Simulation summary

With hybrid DFT (HSE06), we obtain for Bi2Ge3Te6 (R-3m, No. 166) a calculated E_g (monolayer) of 1.11 eV.
Calculations on BaSe2F10 (C2/c) with hybrid DFT (HSE06) yield a calculated E_g (monolayer) of 6.66 eV.
Calculations on BaSe2 (I41/amd, No. 141) with hybrid DFT (HSE06) yield a calculated E_g (monolayer) of 2.45 eV.
Calculations on YAgP2S6 (P-31c, No. 163) with hybrid DFT (HSE06) yield a calculated E_g (monolayer) of 3.23 eV.
With hybrid DFT (HSE06), we obtain for C16H10O10Zn2 (P-1, No. 2) a calculated E_g (monolayer) of 3.45 eV.
With hybrid DFT (HSE06), we obtain for RhSbBr6 (C2, No. 5) a calculated E_g (monolayer) of 2.33 eV.
Calculations on Ce2GeAt2 (P-3m1) with hybrid DFT (HSE06) yield a calculated E_g (monolayer) of 0.75 eV.
With hybrid DFT (HSE06), we obtain for MnSb2F12 (P-1, No. 2) a calculated E_g (monolayer) of 4.88 eV.
With hybrid DFT (HSE06), we obtain for GdHIBr (P63mc, No. 186) a calculated E_g (monolayer) of 4.38 eV.
With hybrid DFT (HSE06), we obtain for Li2TeO3 (C2/c, No. 15) a calculated E_g (monolayer) of 5.27 eV.
With hybrid DFT (HSE06), we obtain for CrPTeS3 (C2/m, No. 12) a calculated E_g (monolayer) of 2.14 eV.
With r²SCAN+rVV10, we obtain for CrSe3 (P21/c, No. 14) a calculated E_g (monolayer) of 1.08 eV and a calculated minimum direct band gap of the monolayer of 1.14 eV.
Calculations on Bi2ZnF12 (P-1, No. 2) with r²SCAN+rVV10 yield a calculated E_g (monolayer) of 3.05 eV and a calculated single-layer band gap including spin-orbit interaction of 3.07 eV.
With hybrid DFT (HSE06), we obtain for SiP2Se6 (R3) a calculated E_g (monolayer) of 2.15 eV.
Calculations on BaCuAl (P4/nmm) with r²SCAN+rVV10 yield a calculated E_g (monolayer) of 0.00 eV.
With r²SCAN+rVV10, we obtain for TaSe2 (C2/m, No. 12) a calculated E_g (monolayer) of 0.00 eV.
Calculations on MgIn2Te4 (R-3m, No. 166) with r²SCAN+rVV10 yield a calculated E_g (monolayer) of 0.95 eV, a calculated minimum direct band gap of the monolayer of 0.98 eV and a calculated single-layer band gap including spin-orbit interaction of 0.74 eV.
Calculations on MgAu2F8 (C2/m, No. 12) with hybrid DFT (HSE06) yield a calculated E_g (monolayer) of 4.16 eV.
With r²SCAN+rVV10, we obtain for SnS2 (R-3m, No. 166) a calculated E_g (monolayer) of 1.95 eV, a calculated minimum direct band gap of the monolayer of 2.21 eV and a calculated single-layer band gap including spin-orbit interaction of 1.95 eV.
Calculations on Ta2SiTe4 (P21/c) with hybrid DFT (HSE06) yield a calculated E_g (monolayer) of 0.82 eV.
Calculations on C4H6CdN8S2 (P21/c, No. 14) with hybrid DFT (HSE06) yield a calculated E_g (monolayer) of 4.26 eV.
With hybrid DFT (HSE06), we obtain for Mg3VCl8 (R-3m, No. 166) a calculated E_g (monolayer) of 4.65 eV.
Calculations on MgHgCl4 (C2/m) with hybrid DFT (HSE06) yield a calculated E_g (monolayer) of 4.01 eV.
With hybrid DFT (HSE06), we obtain for AgP15 (P-1) a calculated E_g (monolayer) of 1.84 eV.
Calculations on Ca3Te2 (R-3m, No. 166) with r²SCAN+rVV10 yield a calculated E_g (monolayer) of 0.00 eV.
With hybrid DFT (HSE06), we obtain for SnSe2 (P63mc, No. 186) a calculated E_g (monolayer) of 1.47 eV.
Calculations on PdTeO3 (P21/m, No. 11) with hybrid DFT (HSE06) yield a calculated E_g (monolayer) of 2.73 eV.
With r²SCAN+rVV10, we obtain for C16H20CuMo6N6O22 (P-1, No. 2) a calculated E_g (monolayer) of 1.38 eV and a calculated smallest vertical gap between same-spin bands of the free-standing layer of 1.39 eV.
With hybrid DFT (HSE06), we obtain for AgNb2PS10 (C2/c, No. 15) a calculated E_g (monolayer) of 2.26 eV.
Calculations on Sr2IrAl (R3m, No. 160) with r²SCAN+rVV10 yield a calculated E_g (monolayer) of 0.00 eV.
Calculations on Ba4IrAu (C2/c) with r²SCAN+rVV10 yield a calculated E_g (monolayer) of 0.00 eV.
Calculations on C10H8Er2N4O14S (C2/c) with hybrid DFT (HSE06) (remark: 4f levels left out) yield a calculated E_g (monolayer) of 4.76 eV.